Calculated properties

| formula | symmetry | case | functional | remark | result |
|---|---|---|---|---|---|
| amorphous In-Ga mixed oxide with a molar In-to-Ga ratio of 1:2 | - | In atom (bonded to 6 O at 2.07 to 2.35 Å), quenched sample no. 8, free of defects | r2SCAN with semicore states | such values missed their lab check, which had only other elements; a learned potential made the glass; the sign means little, as η is near 1 | C_Q(¹¹⁵In) 254 MHz |
| monoclinic Ga₂O₃ | - | complex of S incorporated on the O sublattice and a Ga-site vacancy, mean bond lengths 1.84 Å to the 4 O neighbours of the Ga site and 1.87 Å to the 3 Ga neighbours of the O site, net magnetization 0 μB at charge +1 and 1 μB at charge 0 | DD-r2SCAN | one charge is never the lowest (negative U); the same atoms are lower as another defect; a lower electronic state was found; it has rearranged away from the named sites; the host also self-traps holes; from an extrapolated curve; such barriers missed their lab check, and real ones can be far lower | Marcus barrier height for hole trapping at the defect with charge 0 0.19 eV |
| pristine tungsten (110) substrate | - | surface W atom (bonded to 10 W, and to Nb and Cl of the adsorbate; level with the adsorbate-free surface's top heavy atom; one of 4 alike) beside reacted NbCl5 (split into Cl2Nb (on W) and 3 × Cl (on W)), adsorbate coverage of 0.88 per nm² | RPBE ΔSCF on r2SCAN+rVV10 geometries | its lab check passed, but had no case like this; other products may be lower | W 4f7/2 core-level binding energy relative to EF (calibrated against one experimental peak) 31.20 eV; W 4f7/2 relative binding energy (substrate line set to zero) -0.19 eV |
| pristine Ir(111) slab | - | band of the C-C stretch of CH bonded to two C and Ru (mixed with the bend of CH bonded to two C and Ru; the lower in wavenumber of 2 such; 5 modes per cell) at the reacting site after the step Ru(EtCp)2 → C14H17Ru* + H* (Ru(EtCp)2 dissociates at a C-H bond of an ethyl's CH3), 1.0 nm² surface cell | r2SCAN+rVV10 | such values missed their lab check in r2SCAN+rVV10; the product may have lower forms | harmonic freq. (intensity-weighted avg.) 1393 cm^-1; harmonic frequency of the deuterated isotopologue (D replacing H) 1328 cm^-1 |
| nickel silicide (NiSi₂) | #225 | Sb impurity, chemical potentials bounded by the elemental phases or spontaneous vacancy formation, competing compounds not considered | RPBE on r2SCAN geometries | the same calculation in r2SCAN missed its lab check; this route is in doubt | Ni-rich equilibrium activation enthalpy of diffusion via V_Si, with its most stable site as the zero of energy 0.80 eV; equilibrium activation energy Q for diffusion via Si vacancies in the Si-rich limit, measured from its lowest-energy site 1.27 eV |
| titanium aluminum carbide (Ti₂AlC) | #194 | vacancy-assisted In migration, occupying the Al lattice site, associated with a missing Al atom | PBEsol on r2SCAN geometries | the same calculation in r2SCAN missed its lab check | diffusion activation energy at constant vacancy concentration 0.75 eV |
| the reaction cyclo[CCH2CH2CHCHCH2CH2CH]* → cyclo[CCH2CH2CHCHCH2CHCH]* + H* on Rh(100) | - | - | rev-vdW-DF2 | not checked against measurements | ΔE_rxn (species adsorbed separately) -0.59 eV |
| Zr at the Rh(111)/TiN(111) coincidence interface with Ti-terminated TiN | - | A = 1.00 nm² per solute, coincidence lattice of 16:13 surface meshes, azimuthal rotation 13.9°, TiN strained by -0.4% and -0.4% | r2SCAN meta-GGA | not checked against measurements; an idealized interface, with no sites tried inside the TiN | E_seg,min (from a bulk Rh substitutional site, negative if bound) 0.04 eV |
| β-Si3N4(0001) with 6.0 NH2 and 6.0 NH per nm² | - | band of the bend of NH bonded to two Si (one mode per cell) at the reacting site after the step N-H* + N-HfCl3* → (N)2HfCl2* + HCl (earlier: HfCl4 binds at N-H and loses Cl as HCl), 1.5 nm² cell | DFT (PBEsol) | such values missed their lab check in r2SCAN+rVV10; another conformer than in r2SCAN+rVV10; the product may have lower forms | harmonic wavenumber 1151 cm^-1 |
| BN | F-43m | Cu on B's site, charge -1, spin 1/2, about Cs symmetry, nucleus: B with 4 N at 1.51 to 1.59 Å, 2.58 Å from the atom with the most spin, mean of 2 alike, the higher in isotropic coupling's size of 2 such | PBEsol on HSE06 geometries | - | ¹¹B isotropic HFCC -2.41 MHz; axial part b of the boron-11 hyperfine tensor (where A∥ = a + 2b) 0.97 MHz; CQ(¹¹B) -0.53 MHz; net unpaired spin inside the atomic Voronoi polyhedron 0.004 electrons |
| gaseous TeH(iPr) | - | name: hydrido(isopropyl)tellurium | G0W0@ωB97X-D3(BJ)//ωB97X-D3(BJ) | not checked against measurements | binding energy of the occupied level numbered 8 from the HOMO, degenerate sets counted once 15.3 eV; binding energy of the occupied level numbered 9 from the HOMO, degenerate sets counted once 15.9 eV; binding energy of the occupied level numbered 10 from the HOMO, degenerate sets counted once 18.6 eV; binding energy of the occupied level numbered 11 from the HOMO, degenerate sets counted once 20.3 eV; binding energy of the occupied level numbered 12 from the HOMO, degenerate sets counted once 22.7 eV; binding energy of the occupied level numbered 13 from the HOMO, degenerate sets counted once 25.3 eV |
| amorphous Ga-Zn mixed oxide with a molar Ga-to-Zn ratio of 5:1 | - | O atom (bonded to 2 Ga and 1 Zn; 2.98 Å from the defect) at an O vacancy holding two H (charge 0; as two H on metals; the missing O was bonded to 3 Ga; nearest metals Ga at 1.8 Å, Ga at 2.1 Å, Ga at 2.2 Å, Ga at 3.1 Å and Zn at 3.4 Å) | LAK on r2SCAN geometries | such values missed their lab check; a learned potential made the glass; the sign means little, as η is near 1 | C_Q (e²qQ/h) of ¹⁷O 4.64 MHz |
| regular Hf atom (as a self-trapping site) near the interface of HfO2/nitrided SiO2 on Si(001) | - | 3.3 Å into the amorphous HfO2 from interface 3, the second interface of SiO2 with HfO2, at a site bonded to 5 O, Fermi level at the VBM of Si | r2SCAN meta-GGA | one site in one model; not checked against measurements | formation energy from the neutral site as built, charge 0 0.00 eV |
| α-Al₂O₃ | - | complex of Mg incorporated on the Al sublattice and Y incorporated on the Al sublattice, charge +1, spin 1, about C1 symmetry, nucleus: Al with 6 O at 1.80 to 2.13 Å, 2.13 Å from the atom with the most spin | DD-PBE0 on HSE06 geometries | the isotropic part lacks core polarization | ²⁷Al Fermi contact coupling A_iso -12.9 MHz; ²⁷Al anisotropic hyperfine constant b (A∥ = a + 2b) -0.26 MHz |
| an O vacancy near the interface of SiO2 on Si(110) | - | 4.3 Å into the amorphous SiO2 from interface 1, at a site bonded to 2 Si | HSE06 hybrid DFT | one site in one model; one charge is only metastable; this method missed its lab check; includes rebonding | mass-weighted distortion ΔQ (+2/0) 13.1 amu^½ Å |
| interstitial P in amorphous TiSi | - | initial guess: largest voids, structure relaxed, mean across sites | PBEsol on r2SCAN geometries | the same calculation in r2SCAN missed its lab check; a learned potential made the glass; other atoms move most in some hops; single hops understate the barrier to diffusion | activation energy of the lowest-barrier elementary jump 0.83 eV; E_sol at the TS of the minimum-barrier hop (vs. bulk P) 0.29 eV |
| intermediate in the aqueous cleavage of the Si-H bond of SiH2(OH)-H by HF | - | 3 further explicit waters, etchant at 1 mol/L, associative path; at this point: adduct | ωB97M-V/SMD//B3LYP-D4 | - | Wiberg bond index of the Si–H bond to the leaving group 0.89; charge of the central Si in Knizia's intrinsic atomic orbital scheme 1.07 e; net atomic charge of the leaving H from IAO population analysis -0.23 e; Wiberg bond index (WBI) for the new Si-F bond 0.42 |
| ordered Ga₀.₇₅Al₀.₂₅P | #215 | Cd incorporated on the Ga sublattice, ordered compound, μi set to the pure elements | rev-vdW-DF2 with HSE06 band edges | not checked against measurements | formation energy (EF = Eg/2) 1.07 eV; ground-state defect charge for EF − EV = Eg/2 -1 e |
| (111) surface of aluminum, initially bare, with 4.8 fluorine atoms added per square nanometer | - | recoil ejection of AlF from the surface, AlF incl. shared ligands, outward surface-normal recoil of 5.486 eV (one trajectory), 8 Al-Al and 1 F-Al surface bonds, Al 4.36 Å below the top atom, 0.83 nm² cell, 0 K | r2SCAN molecular dynamics | - | atomic-sphere magnetic moment of the AlF group at t = 154.19 fs 0.03 μ_B; atomic-sphere magnetic moment of the AlF group at t = 190.15 fs 0.04 μ_B; atomic-sphere magnetic moment of the AlF group at t = 229.38 fs 0.05 μ_B; atomic-sphere magnetic moment of the AlF group at t = 275.14 fs 0.03 μ_B |
| initially bare Si(100), with buckled dimers (p(2×2)), then modified (added Br: 1.7 per nm²) | - | recoil ejection of Br from the surface, kick along the outward normal to the Br atom, which has 1 Br-Si bond to the surface and is outermost, 1.18 nm² cell at 0 K | r2SCAN meta-GGA | - | Br–Si distance (bond to the surface, before recoil) 2.24 Å; QTAIM charge of the kicked Br atom prior to the kick -0.67 e |
| the product complex of the gas-phase abstraction Co(acac)2 + NH2 → Co(CH3C(O)CHC(CH2)O)(acac) + NH3 | - | quintet; acac: acetylacetonate | r2SCAN-D4//ωB97X-D3(BJ) | not checked against measurements | ΔH_298 with respect to the isolated reactants -92.2 kJ mol⁻¹ |
| intermediate species in Si–O bond rupture via F⁻ attack on SiH₂(GeH₃)-OH (a molecular model of SiGe) in aqueous medium | - | 3 further explicit waters, etchant at 1 mol/L, associative path; at this point: adduct | B3LYP-D4/C-PCM | - | r(Si–O_leaving) 1.807 Å; Si–F bond distance (new bond) 1.849 Å; ∠(new ligand–central atom–leaving group) 175 ° |
| adlayer of dmbd on Al/Ru-terminated RuAl(110) | - | 1.77 nm² cell, dmbd: 2,3-dimethylbutadiene | rev-vdW-DF2 | - | φ (coverage 2.3 nm⁻²) 3.78 eV; average Bader charge per adsorbate at a coverage of 2.3 nm⁻² -0.57 e; φ (coverage 3.9 nm⁻²) 3.38 eV; average Bader charge per adsorbate at a coverage of 3.9 nm⁻² -0.51 e |
| underdense amorphous InGaZnO₄ of density 4.75 g/cm³ | - | O atom (neighbours Ga at 1.82 Å (which has 4 O), Ga at 1.85 Å (4 O), In at 2.15 Å (5 O); 3.75 Å from the defect) at an O vacancy (charge +2; the missing O was bonded to 1 In, 1 Ga and 2 Zn; nearest metals Zn at 1.9 Å, Ga at 2.2 Å, In at 2.6 Å, Zn at 2.7 Å and Zn at 3.0 Å) | r2SCAN with a full core hole | such values missed their lab check; a learned potential made the glass; includes a lasting rearrangement of the glass | O K-edge XAS onset shift vs. the same atom in the defect-free structure -0.63 eV; shift in the center of gravity of the O K-edge absorption relative to the same atom without the defect 0.42 eV |
| gas-phase dissociative ionization e⁻ + Ni(OH)(hfac) → Ni(hfac)⁺ + OH + 2 e⁻ | - | hfac: hexafluoroacetylacetonato | r2SCAN-D4//ωB97X-D3(BJ) | not checked against measurements | thermochemical onset at 0 K 11.75 eV |
| defect complex of an oxygen vacancy and an added hydrogen atom near the a-La₂O₃/a-SiO₂ heterointerface | - | at a depth of 1.6 Å in amorphous SiO₂ from interface 1 | TASK | one site in one model; shallow levels aren't counted; the passivant doesn't stay bonded at the defect; the defect moves or rebonds away from this site; its depth differs with its charge | energetically favored charge state with the Fermi level at the top of the valence band of amorphous La₂O₃ 3 e; equilibrium charge state at EF = EC in a-La₂O₃ -1 e |
| polar Pca2₁ phase of ZrO₂ with 6.25 cat.% La and compensating vacancies on 1.56% of O sites | - | (001) epitaxial film, biaxial strain of +1%, alloy modelled by one Zr₃₀La₂O₆₃ SQS, spatially uniform switching via a tetragonal structure | r2SCAN+rVV10 | not checked against measurements; the tetragonal structure is distorted | ferroelectric switching energy barrier 41.7 meV per formula unit; energy of the switched state relative to the initial state, with the dopant sites unchanged 36.7 meV per formula unit; spontaneous polarisation along c, taken as half the switched charge 41.8 μC/cm² |
| C | #227 | Pd substitutional, net magnetization 3 μB (q = -1), 2 μB (q = -2) | DD-r2SCAN | such barriers missed their lab check, and real ones can be far lower | activation barrier for capture of an electron at charge -1, Marcus model 0.01 eV |
| HfZrO4 | Pc | F on O's site next to interstitial H, on the O site with 1 Hf + 2 Zr neighbours at a mean 2.11 Å, net spin 1 μB at charge -1 and 0 μB at charge -2 | r2SCAN meta-GGA | one charge is never the lowest (negative U); one vibration describes it poorly; the host also self-traps holes; such values missed their lab check | full width at half maximum of the emission band at 0 K for hole capture at charge -2 0.43 eV |
| reactant complex of the gas-phase ligand exchange B(CH3)3 + Si(CH3)3(N(CH3)2) → B(CH3)2(N(CH3)2) + Si(CH3)4 | - | in the singlet electronic state | ωB97X-D3(BJ) | - | d(B–C) for the bond broken by the reaction 1.63 Å; MBO of the B–C bond that breaks in the reaction 1.20; d(Si–N) for the bond broken by the reaction 1.83 Å; MBO of the Si–N bond that breaks in the reaction 0.82; d(B–N) for the bond formed by the reaction 1.75 Å; B–N Mayer BO (bond made in the reaction) 0.56 |
| SiH₂(CH₃)₂(ads) → SiH(CH₃)₂(ads) + H(ads) on the Co(0001) surface | - | - | r2SCAN+rVV10//rev-vdW-DF2 | the same calculation in rev-vdW-DF2 missed its lab check; it probably has a faster way to split; no saddle was found on the path; further bonds break past the saddle | barrier along the proposed path, relative to the adsorbed reactant 0.01 eV; maximum energy along the proposed reaction path, relative to the gas-phase reactant -0.35 eV |
| reactant complex of the gas-phase reaction MoO2(acac)2 + SiH(NH2)3 → MoH(O)2(acac) + Si(NH2)3(OC(CH3)(CHC(O)(CH3))) | - | singlet; second reactant: a molecular model of a hydride on nitride; surface modeled: silicon nitride; acac: acetylacetonate | PW6B95-D3(BJ)//ωB97X-D3(BJ) | not checked against measurements | ΔH_298 with respect to the isolated reactants -30.4 kJ mol⁻¹ |